Relaxed structures from a DFT study of Al(N(CH3)2)(acac) adsorbed on Al-terminated Ni2Al3(10-11)

They can include metastable forms and reference structures, such as a clean host or a free molecule. Learned potentials proposed many of the starting structures, and made any amorphous part.

A slab (Al97C7H13NNi48O2), relaxed in rev-vdW-DF2 with the first 80 atoms held:
168
Lattice="14.4624 0 0 -5.5086 13.3723 0 0 0 27.5" pbc="T T F"
Al 3.022 0.398 6
Al 11.372 2.069 6
Al 5.26 3.741 6
Al -0.852 5.412 6
Al 7.498 7.084 6
Al 1.386 8.755 6
Al 9.737 10.427 6
Al 3.625 12.099 6
Al 5.679 1.039 6.108
Al 8.526 1.554 6.054
Al -0.432 2.711 6.108
Al 2.414 3.226 6.054
Al 7.918 4.382 6.108
Al 10.764 4.897 6.054
Al 1.806 6.054 6.108
Al 4.652 6.569 6.054
Al 10.156 7.725 6.108
Al -1.46 8.24 6.054
Al 4.044 9.397 6.108
Al 6.891 9.912 6.054
Al -2.068 11.068 6.108
Al 0.779 11.583 6.054
Al 6.283 12.74 6.108
Al -5.333 13.255 6.054
Ni 1.365 1.507 7.418
Ni 9.716 3.178 7.418
Ni 3.604 4.85 7.418
Ni -2.508 6.521 7.418
Ni 5.842 8.193 7.418
Ni -0.27 9.864 7.418
Ni 8.081 11.536 7.418
Ni 1.969 13.207 7.418
Ni 10.133 0.478 7.528
Ni 4.022 2.149 7.528
Ni 12.372 3.821 7.528
Ni 6.26 5.492 7.528
Ni 0.148 7.164 7.528
Ni 8.498 8.835 7.528
Ni 2.386 10.507 7.528
Ni -3.725 12.178 7.528
Al 5.819 0.945 8.839
Al -0.292 2.617 8.839
Al 8.058 4.288 8.839
Al 1.946 5.96 8.839
Al 10.296 7.631 8.839
Al 4.184 9.303 8.839
Al -1.928 10.974 8.839
Al 6.423 12.646 8.839
Al 2.973 0.43 8.892
Al 8.477 1.587 8.946
Al 11.324 2.102 8.892
Al 2.365 3.258 8.946
Al 5.212 3.773 8.892
Al 10.716 4.929 8.946
Al -0.9 5.445 8.892
Al 4.604 6.601 8.946
Al 7.45 7.116 8.892
Al -1.508 8.273 8.946
Al 1.338 8.788 8.892
Al 6.843 9.944 8.946
Al 9.689 10.459 8.892
Al 0.73 11.616 8.946
Al 3.577 12.131 8.892
Al -5.381 13.287 8.946
Ni 10.275 0.383 10.257
Ni 4.163 2.054 10.257
Ni 12.514 3.726 10.257
Ni 6.402 5.397 10.257
Ni 0.29 7.069 10.257
Ni 8.64 8.74 10.257
Ni 2.529 10.412 10.257
Ni -3.583 12.083 10.257
Ni 12.932 1.025 10.366
Ni 6.82 2.696 10.366
Ni 0.708 4.368 10.366
Ni 9.058 6.04 10.366
Ni 2.946 7.711 10.366
Ni -3.166 9.383 10.366
Ni 5.185 11.054 10.366
Ni -0.927 12.726 10.366
Al 8.583 1.505 11.618
Al 2.484 3.169 11.644
Al -1.383 8.187 11.628
Al 2.942 0.459 11.741
Al 5.786 0.981 11.716
Al 11.249 2.12 11.714
Al 8.012 4.307 11.711
Al 10.866 4.838 11.678
Al 1.924 5.956 11.712
Al 4.73 6.522 11.655
Al 10.275 7.66 11.713
Al 6.982 9.861 11.733
Al -1.955 10.983 11.71
Al 0.869 11.515 11.653
Al 6.436 12.63 11.722
Al -5.246 13.214 11.67
Al -0.366 2.667 11.793
Al 5.163 3.8 11.771
Al -0.922 5.483 11.783
Al 7.399 7.151 11.756
Al 1.299 8.806 11.786
Al 4.148 9.34 11.754
Al 9.637 10.502 11.76
Al 3.543 12.164 11.757
Ni 9.191 5.951 13.101
Ni -0.754 12.622 13.127
Ni 13.102 0.914 13.177
Ni 1.328 1.558 13.212
Ni 7.031 2.57 13.239
Ni 9.622 3.278 13.233
Ni 3.097 7.583 13.205
Ni -2.951 9.233 13.204
Ni 1.864 13.261 13.237
Ni 0.873 4.203 13.277
Ni 3.511 4.925 13.288
Ni -2.6 6.549 13.28
Ni 5.774 8.258 13.305
Ni -0.375 9.908 13.29
Ni 5.366 10.951 13.293
Ni 7.942 11.616 13.524
Al 8.995 1.279 14.303
Al 11.557 2.392 14.333
Al 3.133 0.438 14.423
Al 2.697 3.053 14.417
Al 1.561 6.156 14.42
Al 4.906 6.405 14.442
Al -1.06 7.91 14.368
Al 9.774 10.36 14.404
Al 3.479 11.954 14.43
Al 5.878 13.075 14.379
Al 5.668 1.069 14.493
Al 5.291 3.738 14.474
Al 7.88 4.433 14.499
Al -1.02 5.092 14.456
Al 7.529 7.062 14.453
Al 10.093 7.742 14.474
Al 1.445 8.84 14.501
Al 4.023 9.371 14.528
Al -2.173 11.161 14.451
Al 0.889 11.482 14.481
Al -4.899 13.115 14.47
Al 10.767 4.89 14.584
Al 7.064 9.687 14.709
Al -0.265 2.473 14.777
Al 7.77 11.957 15.969
O 6.27 12.938 16.284
O 8.962 13.306 16.274
C -0.267 1.363 16.628
N 7.231 10.271 16.733
H 5.164 10.748 16.949
H 9.24 9.611 17.037
C 11.763 0.717 17.09
H 9.62 0.891 17.108
H 1.823 1.686 17.121
C 12.849 1.51 17.218
C 8.252 9.536 17.516
C 5.957 10.217 17.489
C 0.831 1.791 17.59
H 7.996 8.465 17.583
H 5.65 9.165 17.628
C 10.47 0.896 17.813
H 12.721 2.391 17.853
H 0.698 2.847 17.873
H 10.459 1.839 18.374
H 10.301 0.062 18.515
H 0.824 1.178 18.509
H 8.32 9.953 18.536
H 6.073 10.676 18.487

A slab (Al97C7H13NNi48O2), relaxed in rev-vdW-DF2 with the first 80 atoms held:
168
Lattice="14.4624 0 0 -5.5086 13.3723 0 0 0 27.5" pbc="T T F"
Al 3.022 0.398 6
Al 11.372 2.069 6
Al 5.26 3.741 6
Al -0.852 5.412 6
Al 7.498 7.084 6
Al 1.386 8.755 6
Al 9.737 10.427 6
Al 3.625 12.099 6
Al 5.679 1.039 6.108
Al 8.526 1.554 6.054
Al -0.432 2.711 6.108
Al 2.414 3.226 6.054
Al 7.918 4.382 6.108
Al 10.764 4.897 6.054
Al 1.806 6.054 6.108
Al 4.652 6.569 6.054
Al 10.156 7.725 6.108
Al -1.46 8.24 6.054
Al 4.044 9.397 6.108
Al 6.891 9.912 6.054
Al -2.068 11.068 6.108
Al 0.779 11.583 6.054
Al 6.283 12.74 6.108
Al -5.333 13.255 6.054
Ni 1.365 1.507 7.418
Ni 9.716 3.178 7.418
Ni 3.604 4.85 7.418
Ni -2.508 6.521 7.418
Ni 5.842 8.193 7.418
Ni -0.27 9.864 7.418
Ni 8.081 11.536 7.418
Ni 1.969 13.207 7.418
Ni 10.133 0.478 7.528
Ni 4.022 2.149 7.528
Ni 12.372 3.821 7.528
Ni 6.26 5.492 7.528
Ni 0.148 7.164 7.528
Ni 8.498 8.835 7.528
Ni 2.386 10.507 7.528
Ni -3.725 12.178 7.528
Al 5.819 0.945 8.839
Al -0.292 2.617 8.839
Al 8.058 4.288 8.839
Al 1.946 5.96 8.839
Al 10.296 7.631 8.839
Al 4.184 9.303 8.839
Al -1.928 10.974 8.839
Al 6.423 12.646 8.839
Al 2.973 0.43 8.892
Al 8.477 1.587 8.946
Al 11.324 2.102 8.892
Al 2.365 3.258 8.946
Al 5.212 3.773 8.892
Al 10.716 4.929 8.946
Al -0.9 5.445 8.892
Al 4.604 6.601 8.946
Al 7.45 7.116 8.892
Al -1.508 8.273 8.946
Al 1.338 8.788 8.892
Al 6.843 9.944 8.946
Al 9.689 10.459 8.892
Al 0.73 11.616 8.946
Al 3.577 12.131 8.892
Al -5.381 13.287 8.946
Ni 10.275 0.383 10.257
Ni 4.163 2.054 10.257
Ni 12.514 3.726 10.257
Ni 6.402 5.397 10.257
Ni 0.29 7.069 10.257
Ni 8.64 8.74 10.257
Ni 2.529 10.412 10.257
Ni -3.583 12.083 10.257
Ni 12.932 1.025 10.366
Ni 6.82 2.696 10.366
Ni 0.708 4.368 10.366
Ni 9.058 6.04 10.366
Ni 2.946 7.711 10.366
Ni -3.166 9.383 10.366
Ni 5.185 11.054 10.366
Ni -0.927 12.726 10.366
Al 8.601 1.519 11.617
Al 2.504 3.174 11.643
Al 4.736 6.525 11.647
Al -1.385 8.179 11.631
Al 2.935 0.459 11.747
Al 5.778 0.984 11.715
Al -0.32 2.636 11.715
Al 8.03 4.299 11.72
Al 10.85 4.82 11.666
Al 1.928 5.974 11.702
Al 10.268 7.655 11.717
Al 4.143 9.337 11.748
Al 6.982 9.846 11.727
Al -1.955 10.98 11.7
Al 0.863 11.512 11.654
Al 3.54 12.169 11.746
Al 6.459 12.615 11.696
Al -5.247 13.204 11.685
Al 11.292 2.107 11.835
Al 5.177 3.805 11.774
Al -0.934 5.468 11.782
Al 7.409 7.136 11.767
Al 1.293 8.809 11.777
Al 9.634 10.499 11.753
Ni 9.212 5.935 13.139
Ni -0.779 12.626 13.12
Ni 13.097 0.918 13.192
Ni 1.318 1.566 13.247
Ni 7.016 2.562 13.227
Ni 0.886 4.261 13.177
Ni 3.108 7.585 13.199
Ni -2.967 9.243 13.191
Ni 1.834 13.242 13.209
Ni 9.632 3.244 13.297
Ni 3.517 4.924 13.281
Ni -2.588 6.565 13.27
Ni 5.779 8.244 13.298
Ni -0.382 9.92 13.285
Ni 5.351 10.927 13.254
Ni 7.938 11.623 13.533
Al 8.925 1.239 14.294
Al 5.825 13.024 14.292
Al 3.129 0.463 14.437
Al 2.647 3.092 14.433
Al 1.639 6.153 14.438
Al 4.94 6.378 14.428
Al -1.112 7.989 14.396
Al 9.738 10.336 14.395
Al -2.21 11.178 14.435
Al 3.437 11.912 14.408
Al 5.677 1.047 14.508
Al -0.385 2.687 14.485
Al 5.269 3.702 14.476
Al 7.865 4.426 14.491
Al 10.896 4.817 14.5
Al -0.91 5.28 14.496
Al 7.551 7.076 14.465
Al 10.12 7.728 14.493
Al 1.447 8.855 14.483
Al 4.033 9.353 14.526
Al 0.847 11.5 14.5
Al -4.919 13.124 14.512
Al 11.469 2.243 14.675
Al 7.021 9.697 14.705
Al 7.629 11.987 15.938
O 6.234 13.102 16.166
O 8.966 13.128 16.421
C 11.743 1.17 16.539
N 7.107 10.319 16.717
H 5.048 10.835 16.911
C -0.203 0.986 17.066
H 9.647 1.07 17.089
H 1.879 1.524 17.073
C 13.042 1.589 17.093
H 9.119 9.685 17.05
C 10.61 1.37 17.535
C 8.131 9.624 17.531
C 5.825 10.285 17.457
H 13.008 2.538 17.637
H 7.881 8.554 17.638
H 5.492 9.24 17.591
C 1.018 1.483 17.764
H 10.535 2.43 17.821
H 0.853 2.484 18.185
H 10.762 0.768 18.449
H 8.194 10.078 18.536
H 5.938 10.743 18.456
H 1.299 0.794 18.578

A slab (Al97C7H13NNi48O2), relaxed in rev-vdW-DF2 with the first 80 atoms held:
168
Lattice="14.4624 0 0 -5.5086 13.3723 0 0 0 27.5" pbc="T T F"
Al 3.022 0.398 6
Al 11.372 2.069 6
Al 5.26 3.741 6
Al -0.852 5.412 6
Al 7.498 7.084 6
Al 1.386 8.755 6
Al 9.737 10.427 6
Al 3.625 12.099 6
Al 5.679 1.039 6.108
Al 8.526 1.554 6.054
Al -0.432 2.711 6.108
Al 2.414 3.226 6.054
Al 7.918 4.382 6.108
Al 10.764 4.897 6.054
Al 1.806 6.054 6.108
Al 4.652 6.569 6.054
Al 10.156 7.725 6.108
Al -1.46 8.24 6.054
Al 4.044 9.397 6.108
Al 6.891 9.912 6.054
Al -2.068 11.068 6.108
Al 0.779 11.583 6.054
Al 6.283 12.74 6.108
Al -5.333 13.255 6.054
Ni 1.365 1.507 7.418
Ni 9.716 3.178 7.418
Ni 3.604 4.85 7.418
Ni -2.508 6.521 7.418
Ni 5.842 8.193 7.418
Ni -0.27 9.864 7.418
Ni 8.081 11.536 7.418
Ni 1.969 13.207 7.418
Ni 10.133 0.478 7.528
Ni 4.022 2.149 7.528
Ni 12.372 3.821 7.528
Ni 6.26 5.492 7.528
Ni 0.148 7.164 7.528
Ni 8.498 8.835 7.528
Ni 2.386 10.507 7.528
Ni -3.725 12.178 7.528
Al 5.819 0.945 8.839
Al -0.292 2.617 8.839
Al 8.058 4.288 8.839
Al 1.946 5.96 8.839
Al 10.296 7.631 8.839
Al 4.184 9.303 8.839
Al -1.928 10.974 8.839
Al 6.423 12.646 8.839
Al 2.973 0.43 8.892
Al 8.477 1.587 8.946
Al 11.324 2.102 8.892
Al 2.365 3.258 8.946
Al 5.212 3.773 8.892
Al 10.716 4.929 8.946
Al -0.9 5.445 8.892
Al 4.604 6.601 8.946
Al 7.45 7.116 8.892
Al -1.508 8.273 8.946
Al 1.338 8.788 8.892
Al 6.843 9.944 8.946
Al 9.689 10.459 8.892
Al 0.73 11.616 8.946
Al 3.577 12.131 8.892
Al -5.381 13.287 8.946
Ni 10.275 0.383 10.257
Ni 4.163 2.054 10.257
Ni 12.514 3.726 10.257
Ni 6.402 5.397 10.257
Ni 0.29 7.069 10.257
Ni 8.64 8.74 10.257
Ni 2.529 10.412 10.257
Ni -3.583 12.083 10.257
Ni 12.932 1.025 10.366
Ni 6.82 2.696 10.366
Ni 0.708 4.368 10.366
Ni 9.058 6.04 10.366
Ni 2.946 7.711 10.366
Ni -3.166 9.383 10.366
Ni 5.185 11.054 10.366
Ni -0.927 12.726 10.366
Al 6.973 9.881 11.628
Al 0.863 11.517 11.629
Al 5.815 0.95 11.674
Al 8.633 1.491 11.685
Al -0.299 2.631 11.726
Al 2.496 3.17 11.707
Al 5.143 3.8 11.732
Al 10.835 4.838 11.652
Al 1.922 5.964 11.726
Al 4.728 6.51 11.665
Al 7.407 7.171 11.748
Al 10.267 7.64 11.725
Al -1.385 8.174 11.651
Al 4.159 9.333 11.696
Al -1.973 10.988 11.724
Al 6.375 12.681 11.749
Al -5.247 13.203 11.658
Al 2.931 0.465 11.762
Al 11.296 2.139 11.774
Al 8.016 4.336 11.758
Al -0.937 5.461 11.79
Al 1.293 8.809 11.77
Al 9.658 10.477 11.781
Al 3.535 12.149 11.761
Ni 6.974 2.623 13.106
Ni -0.756 12.59 13.123
Ni 13.094 0.904 13.19
Ni 9.239 5.906 13.249
Ni 3.091 7.642 13.162
Ni 5.734 8.292 13.231
Ni -2.997 9.258 13.21
Ni 5.381 10.945 13.209
Ni 9.613 3.173 13.292
Ni 0.88 4.246 13.267
Ni 3.504 4.888 13.328
Ni -2.61 6.566 13.296
Ni -0.352 9.915 13.268
Ni 8.024 11.583 13.271
Ni 1.903 13.263 13.257
Ni 1.312 1.606 13.353
Al 5.604 1.069 14.343
Al 3.05 0.353 14.446
Al 5.387 3.911 14.402
Al 11.063 4.632 14.41
Al 7.393 6.954 14.414
Al -1.216 8.071 14.437
Al 3.936 9.514 14.446
Al 7.235 9.663 14.384
Al 1.079 11.411 14.397
Al -5.101 13.122 14.45
Al 11.253 1.895 14.469
Al -0.596 2.762 14.47
Al -0.841 5.421 14.508
Al 1.752 6.124 14.479
Al 4.794 6.514 14.455
Al 10.001 7.799 14.465
Al 1.387 8.751 14.49
Al 9.805 10.467 14.498
Al -2.073 11.103 14.505
Al 3.72 12.238 14.453
Al 8.019 4.334 14.642
Al 6.334 12.7 14.564
Al 8.473 1.507 14.678
Al 2.613 3.135 14.705
O 5.765 3.709 16.267
Al 4.77 2.197 16.516
C 7.244 3.776 16.511
N 2.994 2.963 16.775
C 7.797 2.417 16.886
H 2.057 1.061 17.029
H 3.684 4.969 16.983
H 8.88 2.426 17.071
H 1.012 2.458 17.401
H 7.04 5.762 17.365
C 2.043 2.066 17.477
C 2.989 4.275 17.472
H 1.975 4.712 17.452
C 7.114 1.427 17.593
C 7.444 4.776 17.643
H 1.939 12.692 17.64
O 5.796 1.42 17.774
H 8.518 4.896 17.856
H 8.903 0.287 18.026
C 7.814 0.228 18.149
H 2.306 1.981 18.546
H 3.294 4.158 18.527
H 6.945 4.438 18.57
H 7.565 0.119 19.216

A slab (Al97C7H13NNi48O2), relaxed in rev-vdW-DF2 with the first 80 atoms held:
168
Lattice="14.4624 0 0 -5.5086 13.3723 0 0 0 27.5" pbc="T T F"
Al 3.022 0.398 6
Al 11.372 2.069 6
Al 5.26 3.741 6
Al -0.852 5.412 6
Al 7.498 7.084 6
Al 1.386 8.755 6
Al 9.737 10.427 6
Al 3.625 12.099 6
Al 5.679 1.039 6.108
Al 8.526 1.554 6.054
Al -0.432 2.711 6.108
Al 2.414 3.226 6.054
Al 7.918 4.382 6.108
Al 10.764 4.897 6.054
Al 1.806 6.054 6.108
Al 4.652 6.569 6.054
Al 10.156 7.725 6.108
Al -1.46 8.24 6.054
Al 4.044 9.397 6.108
Al 6.891 9.912 6.054
Al -2.068 11.068 6.108
Al 0.779 11.583 6.054
Al 6.283 12.74 6.108
Al -5.333 13.255 6.054
Ni 1.365 1.507 7.418
Ni 9.716 3.178 7.418
Ni 3.604 4.85 7.418
Ni -2.508 6.521 7.418
Ni 5.842 8.193 7.418
Ni -0.27 9.864 7.418
Ni 8.081 11.536 7.418
Ni 1.969 13.207 7.418
Ni 10.133 0.478 7.528
Ni 4.022 2.149 7.528
Ni 12.372 3.821 7.528
Ni 6.26 5.492 7.528
Ni 0.148 7.164 7.528
Ni 8.498 8.835 7.528
Ni 2.386 10.507 7.528
Ni -3.725 12.178 7.528
Al 5.819 0.945 8.839
Al -0.292 2.617 8.839
Al 8.058 4.288 8.839
Al 1.946 5.96 8.839
Al 10.296 7.631 8.839
Al 4.184 9.303 8.839
Al -1.928 10.974 8.839
Al 6.423 12.646 8.839
Al 2.973 0.43 8.892
Al 8.477 1.587 8.946
Al 11.324 2.102 8.892
Al 2.365 3.258 8.946
Al 5.212 3.773 8.892
Al 10.716 4.929 8.946
Al -0.9 5.445 8.892
Al 4.604 6.601 8.946
Al 7.45 7.116 8.892
Al -1.508 8.273 8.946
Al 1.338 8.788 8.892
Al 6.843 9.944 8.946
Al 9.689 10.459 8.892
Al 0.73 11.616 8.946
Al 3.577 12.131 8.892
Al -5.381 13.287 8.946
Ni 10.275 0.383 10.257
Ni 4.163 2.054 10.257
Ni 12.514 3.726 10.257
Ni 6.402 5.397 10.257
Ni 0.29 7.069 10.257
Ni 8.64 8.74 10.257
Ni 2.529 10.412 10.257
Ni -3.583 12.083 10.257
Ni 12.932 1.025 10.366
Ni 6.82 2.696 10.366
Ni 0.708 4.368 10.366
Ni 9.058 6.04 10.366
Ni 2.946 7.711 10.366
Ni -3.166 9.383 10.366
Ni 5.185 11.054 10.366
Ni -0.927 12.726 10.366
Al 8.601 1.494 11.642
Al 4.728 6.516 11.646
Al 6.962 9.846 11.633
Al 2.907 0.486 11.692
Al 5.781 0.971 11.73
Al -0.318 2.646 11.706
Al 2.499 3.175 11.702
Al 8.032 4.299 11.722
Al 10.85 4.851 11.656
Al 1.925 5.964 11.732
Al 10.285 7.656 11.726
Al -1.378 8.207 11.659
Al 4.141 9.331 11.745
Al 0.886 11.507 11.69
Al 3.546 12.166 11.748
Al 6.394 12.653 11.699
Al -5.257 13.204 11.655
Al 11.274 2.132 11.771
Al 5.173 3.818 11.761
Al -0.931 5.479 11.79
Al 7.423 7.131 11.789
Al 1.295 8.798 11.776
Al 9.638 10.478 11.773
Al -1.981 11.001 11.756
Ni -0.753 12.604 13.095
Ni 13.051 0.922 13.152
Ni 1.246 1.608 13.238
Ni 7.004 2.546 13.217
Ni 9.232 5.925 13.213
Ni 3.129 7.596 13.201
Ni 5.383 10.911 13.206
Ni 1.888 13.234 13.246
Ni 9.623 3.234 13.283
Ni 0.887 4.25 13.27
Ni 3.477 4.852 13.341
Ni -2.59 6.6 13.303
Ni 5.778 8.217 13.282
Ni -2.956 9.292 13.284
Ni -0.318 9.962 13.299
Ni 7.982 11.608 13.264
Al 2.927 0.289 14.254
Al 8.814 1.313 14.401
Al 5.222 3.607 14.416
Al 11.01 4.734 14.441
Al 4.92 6.328 14.415
Al -1.099 8.063 14.412
Al 7.254 9.694 14.39
Al 3.569 11.973 14.42
Al 6.15 12.801 14.445
Al 11.373 2.073 14.492
Al -0.523 2.734 14.464
Al 7.81 4.407 14.474
Al -0.852 5.395 14.509
Al 1.709 6.165 14.484
Al 7.506 7.034 14.516
Al 10.036 7.844 14.459
Al 1.489 8.898 14.466
Al 4.085 9.374 14.542
Al 9.844 10.584 14.456
Al -5.202 13.189 14.469
Al 5.665 0.967 14.555
Al 2.592 3.013 14.737
Al -1.972 11.117 14.66
Al 0.878 11.581 14.691
O 5.435 0.432 16.358
Al 3.678 1.027 16.517
C 0.23 12.324 16.55
N 2.767 2.736 16.817
C -1.01 11.525 16.898
H 0.916 1.697 17.003
H -0.793 10.455 17.013
H 4.482 3.971 17.09
H 0.842 3.436 17.426
H 2.169 12.813 17.392
C 1.46 2.522 17.489
C 3.483 3.819 17.528
H 2.929 4.772 17.451
C -2.113 11.969 17.623
H -4.107 11.212 17.717
C 1.258 12.258 17.669
O -2.402 13.251 17.779
H 1.546 11.212 17.859
H -2.849 9.978 18.049
C -3.127 11.03 18.194
H 1.599 2.26 18.551
H 3.6 3.572 18.597
H 0.859 12.685 18.607
H -3.248 11.233 19.269
